Simulation summary

Ir(111), with a quarter layer of O in fcc hollows (2×2), Cl atom (bonded to Ir of the surface; accepting an H bond from O) of reacted SiHCl3 (split into Cl2Si (on Ir and O), H (on O) and Cl (on Ir)), coverage 0.98 per nm² / r²SCAN+rVV10 (remark: other products may be lower) / Cl–Ir(surf) bond length: 2.36 Å / H-bond distance as acceptor, measured to the H on the donor O: 2.10 Å / vertical distance above the highest heavy atom of the adsorbate-free surface: 1.1 Å